At the GGA-PBE level, the (11$\bar{2}$0) face of intermetallic Au$_3$AgIn (P3m1, #156) (slab thickness = 6.9 Å) shows an average distance from each atom to its closest neighbor of 2.778 angstrom, a vertical distance between the film's topmost and bottommost nuclei of 5.019 angstrom and a shortest nearest-neighbor distance of 2.740 angstrom.
According to GGA-PBEsol, the (100) face of indium monoantimonide (Imm2, #44) (slab thickness = 16.8 Å) has an average distance from each atom to its closest neighbor of 3.034 angstrom, a vertical distance between the film's topmost and bottommost nuclei of 14.11 angstrom and a shortest nearest-neighbor distance of 3.020 angstrom.